First-principles data

| Formula | Symmetry | System | Theory | Remark | Result |
|---|---|---|---|---|---|
| HfO2/SiO2 on Si(001) (model 2) | - | mean line of the regular Si atoms inside the amorphous SiO2 on the channel's lower face in a stack | HSE06 ΔSCF | one small model of the interface; the frozen core made Si's shifts 12% too large in test molecules; includes this model's interface dipole | core-level Si 2p binding-energy shift (relative to the mean line inside the Si) 3.47 eV |
| aqueous cleavage of the Si-N bond of Si(NH2)3-NHSiH3 (a cluster model of silicon nitride) by NH2OH (by its O) | - | 3 additional explicit H₂O, etchant at 1 mol L⁻¹, associative reaction path | ωB97M-V/C-PCM//B3LYP-D4 | this method missed its lab check; the change with temperature is unreliable; ωB97M-V's Si-N barriers are far below those from measured etch rates | log10 of the Eyring rate per bond in s⁻¹ (80 °C, 1 mol/L of etchant) -1.7 |
| Bi substituting for Cu at the Σ5 (210)[001] symmetric tilt grain boundary in fcc Cu | - | one Bi atom per 0.14 nm² of boundary, pulled along its normal at 0 K with the lateral lattice held, 30-site bicrystal 3.6 Å across at its narrowest with boundaries 12 Å apart, strain counted from the clean bicrystal's length, tension positive | r2SCAN meta-GGA | - | normal stress (at 0% strain) -15.4 GPa; normal stress (at 3% strain) -8.2 GPa; normal stress (at 6% strain) -2.2 GPa; normal stress (at 9% strain) 2.2 GPa; normal stress (at 12% strain) 5.4 GPa; normal stress (at 15% strain) 7.8 GPa |
| β-SiC | - | substitutional hafnium impurity at the carbon site, q = +2, Hf relaxed into a vacancy–Hf_i-like complex, phonon–electron scattering omitted, n_def = 1 × 10^20 cm^-3 | r²SCAN + T-matrix and Boltzmann transport | this method missed its lab check on dopants that give free carriers; the defect's scattering is probably a little low; may not be converged in the phonon mesh | lattice thermal conductivity at 200 K 146 W/(m K); lattice thermal conductivity at 400 K 102 W/(m K); lattice thermal conductivity at 600 K 80.9 W/(m K) |
| the reaction Ta(CH3)2Cl* → Ta(CH3)Cl* + CH3* on N-terminated ε-TaN(10-11) | - | - | RPBE//rev-vdW-DF2 | - | activation barrier from the adsorbed reactant 0.24 eV |
| hydroxylated monoclinic HfO2 (-111) facet with 2.3 terminal OH and 2.3 μ-OH groups per nm² | - | O atom (in C8H11O2Si; bonded to C and Si, and to Hf of the surface; one of 2 alike) of the adsorbed product of the step O-H* + SiPh(OMe)3 → O-SiPh(OMe)2* + MeOH, θ = 0.76 nm⁻² | PBEsol ΔSCF on r²SCAN+rVV10 geometries | its lab check passed, but had no case like this; the product may have lower forms | core-level O 1s binding energy (from the vacuum level of the adsorbate-free surface, calibrated to one measured line) 537.18 eV; core-level O 1s binding-energy shift (relative to the substrate's own line) 1.84 eV |
| gas-phase reaction GeCl3(NiPr2) → GeHCl3 + iPrN=CMe2 | - | - | transition-state theory on ωB97M-V//PBE0-D3(BJ) | not checked against measurements | log10 of the high-pressure rate constant in s⁻¹ (200 °C) -16.3; log10 of the high-pressure rate constant in s⁻¹ (300 °C) -11.1; log10 of the high-pressure rate constant in s⁻¹ (400 °C) -7.5 |
| a-InGaZnO4 (low density, 4.75 g/cc) | - | In atom (with a share of the trapped electrons; neighbours O at 2.17 and 2.26 Å; nearest metal Zn at 3.33 Å; 3.12 Å from the defect) at interstitial H (charge -1; as a hydroxyl; nearest metals Ga at 2.5 Å, Zn at 2.7 Å, In at 2.8 Å, In at 3.1 Å and In at 3.1 Å) | r²SCAN ΔSCF | not checked against measurements; a learned potential made the glass; metals trap two of the electrons, and in HSE06 such forms are almost never as stable as charge +1; includes a lasting rearrangement of the glass; without the cell's charged background, about 0.2 eV higher per unit of positive charge | core-level In 3d binding-energy shift (relative to its element's mean in the defect-free film) -0.70 eV |
| 4-layer MoSe2 slab with the stacking sequence AbA BcB AbA BcB | - | stacking read from the bottom up, capitals denote anions, perpendicular displacement field D/ε0, positive from bottom to top, ions clamped, steps taken as upper minus lower vacuum with the bare field's potential drop subtracted | DFT-LDA | not checked against measurements | electrostatic potential step at -2 V/nm -4589.6 mV; electrostatic potential step at -1 V/nm -2329.7 mV; electrostatic potential step at -0.4 V/nm -974.1 mV; electrostatic potential step at 0 V/nm -70.2 mV; electrostatic potential step at 0.4 V/nm 833.8 mV; electrostatic potential step at 1 V/nm 2189.4 mV |
| Fe | Im-3m | (100) surface, 15.3 Å slab, relaxed in the 1×1 cell, cut between atomic planes 1.39 Å apart, for the outermost Fe atom | GGA-PBEsol | - | outward displacement from the bulk site 0.00 Å; lateral displacement from the bulk site 0.00 Å; Bader charge 0.07 e; shortest Fe-Fe distance 2.402 Å; atomic magnetic moment 2.86 μB |
| an extra Mg atom in organosilicate glass (SiCOH) with one methyl group to three Si | - | charge +1, Fermi level at mid-gap, mean over cells' lowest sites | r2SCAN meta-GGA | not checked against measurements; the glass is a bond-switching model | solution energy (against bulk Mg) 0.86 eV; solution energy (against a free Mg atom) -0.85 eV |
| 2-atom Cu cluster on bare hexagonal La2O3(0001) | - | most stable configuration found, no reaction with the surface | rev-vdW-DF2 | the same calculation in r2SCAN+rVV10 missed its lab check | binding energy per atom against isolated adatoms (positive if bound) 0.86 eV; energy to detach one atom as an isolated adatom 1.71 eV; energy per atom relative to the bulk metal 1.66 eV; binding energy per atom against free atoms (positive if bound) 1.94 eV |
| bcc W | - | substitutional cobalt impurity | GGA-PBEsol | this method missed its lab check | change in formation energy at a hydrostatic volume change of -1.5% -124 meV; change in formation energy at a hydrostatic volume change of +1.5% 114 meV; change in formation energy at -2% biaxial strain in the (110) plane -229 meV; change in formation energy at +2% biaxial strain in the (110) plane 146 meV; change in formation energy at -1% strain under uniaxial stress along [100] -44 meV; change in formation energy at +1% strain under uniaxial stress along [100] 28 meV |
| amorphous Al2O3 with 7.2 F per nm² | - | surface Al atom (bonded to 2 F and O, and to 2 F of the adsorbate; 0.9 Å below the adsorbate-free surface's top heavy atom) beside reacted NF3 (split into NO (with O from the slab, with no bond to the surface) and 3 × F (on Al)), coverage 0.90 per nm² | PBEsol ΔSCF on r²SCAN+rVV10 geometries | its lab check passed, but had no case like this; one small patch, and a learned potential made the glass; the surface is metastable, as it has a lower form; other products may be lower | core-level Al 2p3/2 binding-energy shift (relative to the substrate's own line) 0.79 eV |
| SiH3(NMe2) adsorbed on a free sheet of graphene | - | coverage 0.77 per nm², intact | r²SCAN+rVV10 | - | shortest nonbonded distance from adsorbate Si to surface C 3.50 Å; largest change in Si-H bond length on adsorption 0.013 Å |
| CaF2 | No. 225 | decohesion between adjacent (311) planes, CaF2-type, non-planar cut with the two halves interlocked by 0.82 Å, each terminated by fluorine | r2SCAN meta-GGA | not checked against measurements; this cut was chosen for its relaxed work, and a flat one may break fewer bonds | rigid work of separation (both faces together, unrelaxed) 2.15 J/m²; peak traction (in rigid separation) 14.8 GPa; opening at the peak traction 0.53 Å; rigid work of separation per broken bond 0.22 eV |
| gas-phase reaction Zr(NiPr2)(OMe)3 → ZrH(OMe)3 + iPrN=CMe2 | - | - | r²SCAN-D4//PBE0-D3(BJ) | not checked against measurements | reaction enthalpy at 298 K 165.6 kJ/mol |
| pair of neutral Si and Ca atoms in vacuum | - | lowest-lying state found, central collision (b = 0), energy in the centre-of-mass frame | scalar-relativistic LDA | not checked against measurements | distance of closest approach (at 1000 eV) 0.4315 Å; distance of closest approach (at 3000 eV) 0.2725 Å |
| protonolysis reaction TiBr4(g) + HCl(g) → TiBr3Cl(g) + HBr(g) | - | - | transition-state theory with Eckart tunneling on ωB97M-V//ωB97X-D3(BJ) | this method missed its lab check on rates | log10 of the rate constant in cm³ molecule⁻¹ s⁻¹ (100 °C, high-pressure limit) -21.1; log10 of the rate constant in cm³ molecule⁻¹ s⁻¹ (200 °C, high-pressure limit) -19.2; log10 of the rate constant in cm³ molecule⁻¹ s⁻¹ (300 °C, high-pressure limit) -17.9; log10 of the rate constant in cm³ molecule⁻¹ s⁻¹ (400 °C, high-pressure limit) -16.9 |
| α-cristobalite SiO2(101) surface with 4.9 single silanol groups per nm² | - | Al atom (in CH3Al; bonded to C, and to 2 O of the surface) of the adsorbed product of the step O-AlMe2* + H → O-AlMe* + CH4 (earlier: AlMe3 monomer binds at O-H and loses Me as CH4), θ = 0.61 nm⁻² | HSE06 ΔSCF on r²SCAN+rVV10 geometries | not checked against measurements; the product may have lower forms | core-level Al 2p3/2 binding-energy shift (relative to Al bonded to 3 C in gaseous AlMe3) 0.17 eV |
| O_Ru in Ru(10-11) (site depth 2.3 Å) | - | relaxed O position: off-site | r²SCAN+rVV10 on rescaled rev-vdW-DF2 geometries | the same calculation in rev-vdW-DF2 missed its lab check on pure metals; metastable, as the impurity lies over 1 eV lower away from the site | substitution energy (O taken from gaseous H2O minus H2, Ru returned to solid Ru) 3.87 eV; segregation energy (from the like site 4.4 Å deep, negative if this site is favored) 0.00 eV |
| bare TiN(100) | - | reaction SiMe2(nBu)(NMe2) → SiMe2(nBu)* + NMe2* (SiMe2(nBu)(NMe2) = butyl(dimethylamino)dimethylsilane), 1.16 nm² cell | r²SCAN+rVV10 | crowded by its periodic images | Si-N distance at the transition state (a bond that the reaction breaks) 1.98 Å; lower bound on the transition state's imaginary frequency 114 cm-1 |
| Au self-diffusion along the Σ7 (321)[-111] symmetric tilt grain boundary in fcc Au | - | - | RPBE | the same calculation in r2SCAN missed its lab check; may depend on the cell's width | migration barrier of the Au self-interstitial (along [1-45]) 0.34 eV |
| Hf2Co | No. 227 | r2SCAN-relaxed structure | r²SCAN + spin-orbit coupling + Boltzmann transport with a constant mean free path | the same calculation in r2SCAN missed its lab check | apparent carrier density from the size of the mean Hall coefficient at 295 K 7.21 ×10²² cm⁻³; Hall mobility at 295 K per nm of mean free path 0.329 cm²/(V s) |
| β-Si3N4 | - | substitutional hafnium impurity at the silicon site, defect conc. 1E20/cm³, charge 0 | r²SCAN + T-matrix and Boltzmann transport | this method missed its lab check; this method makes the pure crystal's conductivity far too high | mean phonon-defect scattering rate from the force-constant change alone (2 THz) 1.2 ns⁻¹; mean phonon-defect scattering rate from the force-constant change alone (3 THz) 16 ns⁻¹; mean phonon-defect scattering rate from the force-constant change alone (4 THz) 29 ns⁻¹; mean phonon-defect scattering rate from the force-constant change alone (6 THz) 170 ns⁻¹; mean phonon-defect scattering rate from the force-constant change alone (8 THz) 140 ns⁻¹; mean phonon-defect scattering rate from the force-constant change alone (12 THz) 97 ns⁻¹ |
| IrAl (CsCl prototype), Σ3 (111)[1-10] symmetric tilt grain boundary, Al on Ir site | - | Γ = 1/0.62 nm⁻² (antisite atoms) | RPBE | not checked against measurements; the fracture surfaces are metastable | Rice-Wang change in the work of separation per antisite atom (negative if embrittling) (antisite atom at its most stable site on either fracture surface) -1.09 eV |
| reaction Al(EtCp)Cl* → AlCl* + (EtCp)* on Al/Co-terminated CoAl(110) | - | - | harmonic transition-state theory on r²SCAN+rVV10//rev-vdW-DF2 | the same calculation in rev-vdW-DF2 missed its lab check on barriers; the slab's lower magnetic state isn't used | log10 of the forward rate constant in s⁻¹ (200 °C) 5.8; log10 of the forward rate constant in s⁻¹ (300 °C) 7.1; log10 of the forward rate constant in s⁻¹ (400 °C) 8.0; log10 of the backward rate constant in s⁻¹ (300 °C, per site at unit coverages) 8.2 |
| Ga-Zn-O in the amorphous phase (Ga:Zn at. ratio 1:1) | - | O atom (bonded to 2 Ga and 1 Zn; 3.05 Å from the defect) at an O vacancy (charge 0; the missing O was bonded to 1 Ga and 3 Zn; nearest metals Zn at 1.5 Å, Ga at 1.7 Å, Zn at 1.8 Å, Zn at 2.5 Å and Ga at 3.3 Å) | LAK on r²SCAN geometries | such values missed their lab check; a learned potential made the glass | quadrupole coupling C_Q of ¹⁷O 5.36 MHz |
| a single Co adatom on bare NiSi(010), in the setting Pnma, whose b is the shortest axis | - | - | RPBE | the same calculation in r2SCAN+rVV10 missed its lab check on barriers; functionals disagree on its spin; the thin slab distorts; the surface is metastable, as it has a lower form | hopping diffusion barrier in the easiest direction 1.265 eV; hopping diffusion barrier in the second easiest direction 2.175 eV |
| gaseous Ni(OAc) | - | name: (acetato)nickel | binary-encounter-Bethe (BEB) theory on Hartree-Fock orbitals with an ωB97M-V threshold | not checked against measurements; Hartree-Fock's electronic state may differ from DFT's | peak total electron-impact ionization cross section 10.3 Å²; electron energy at the peak of the ionization cross section 103 eV |
| short-circuited TiN(111)/Hf0.5Zr0.5O2(001)/TiN(111) capacitor with a polar Pca2_1 film and Ti-terminated electrodes | - | t = 8 cation layers, ordered alloy, B1 TiN strain-matched to the film, abrupt monodomain model, P = 0 for cubic fluorite, 1/2 excess N per outermost cation at the top interface, P pointing from bottom to top | LDA on r²SCAN+rVV10 geometries | the same calculation in HSE06 missed its lab check; a band edge is near the Fermi level in r2SCAN+rVV10, so carriers may spill into the film | electron barrier (interface that the polarization points away from) 0.66 eV; electron barrier (interface that the polarization points toward) 0.28 eV; hole barrier (interface that the polarization points away from) 3.30 eV; hole barrier (interface that the polarization points toward) 3.68 eV |
| coherent, periodic multilayer of rock-salt-type MgO and CaO with layers parallel to (110) | - | 2 and 2 cation planes in turn, stress-free, space group Pmmn, pseudocubic axes a ≤ b | GGA-PBEsol | not checked against measurements | lattice constant a 4.476 Å; lattice constant b 4.476 Å; lattice constant c 4.580 Å; volume per formula unit 22.94 Å³; largest deviation of a cell angle from 90° 0.7 degrees |